First-principles data

decomposition of TiI4* to TiI3* + I* over aluminum-terminated Al3Ti(110) with preadsorbed titanium (17.9 atoms/nm²), 1.4 nm² of surface per periodic cell by rev-vdW-DF2 (remark: this method missed its lab check on clean surfaces' barriers; the program warned about an electronic state; it may split as it lands) -> activation barrier relative to the adsorbed reactant 0.03 eV